| Formula | Symmetry | System | Method | Result |
|---|---|---|---|---|
| RbPtO6Br | P312 | - | SevenNet-0 (machine-learned potential) | K0 52 GPa |
| Cs2SnCl5Br | I4mm | - | PBEsol | static dielectric constant κ 6.5 |
| GaAlB2P4 | Cm | - | SCAN | computed band gap 0.96 eV |
| L12 MnNi3 | Pm-3m | +2% [001] uniaxial strain | MEAM (force field) | E(ε) − E(0) 1.844 meV per atom; σ (uniaxial, tension positive) 2.658 GPa |